{"formula": "HfZr2VN4 (hafnium zirconium vanadium nitride)", "sg": "C2, monoclinic", "xc": "HSE", "remark": "doubtful: it includes the strain energy of another functional's geometry", "formation energy per atom [eV per atom]": -1.71}
{"formula": "SnGe3Se3Te", "sg": "Pm, monoclinic", "case": "sheared by +3.38% between the [010] and [100] axes", "xc": "r2SCAN+rVV10", "reciprocal of the direction-averaged inverse hole effective mass [m₀]": 0.384, "strain energy [meV/atom]": 3.340, "shear stress [GPa]": 1.212}
{"formula": "Mg2MnSe3", "sg": "Imm2", "xc": "BEEF-vdW", "m_e* [m₀]": 1.75}
{"formula": "Ba-Zn-Ga-In compound BaZnGa2In", "sg": "I-4m2, tetragonal", "xc": "SOGGA", "formation energy per atom [eV per atom]": -0.40}
{"formula": "PbSi9C2", "sg": "P3m1, trigonal", "xc": "r²SCAN", "remark": "doubtful: it includes the strain energy of another functional's geometry", "formation energy per atom [eV per atom]": 0.72}
{"formula": "BeCu2PbSe4", "sg": "Ama2", "xc": "HSE", "theoretical electronic band gap [eV]": 0.00}
{"formula": "TiPd2Ag4", "sg": "C2/m", "case": "at 10 GPa", "xc": "GGA-PBEsol", "volume per atom [A^3/atom]": 14.9}
{"formula": "K2LiGaF6 (potassium lithium gallium fluoride)", "sg": "Fm-3m, cubic", "case": "under 7.5 GPa pressure", "xc": "GLLB-SC", "remark": "doubtful", "reciprocal of the direction-averaged inverse hole effective mass [m₀]": 0.684}
{"formula": "Cd6Zn2Se5Te3", "sg": "P3m1, trigonal", "xc": "r²SCAN", "reciprocal of the direction-averaged inverse hole effective mass [m₀]": 0.312}
{"formula": "Cd3SnS3Te", "sg": "Amm2, orthorhombic", "xc": "r²SCAN", "density of states within about 0.2 eV of the Fermi energy [states/eV per atom]": 0.111}
{"formula": "GeWS2Se2", "sg": "P-3m1", "xc": "r²SCAN", "theoretical electronic band gap [eV]": 0.00}
{"formula": "YAu3B2 (yttrium gold boride)", "sg": "P6/mmm, hexagonal", "xc": "r²SCAN", "volume per atom [A^3/atom]": 15.5}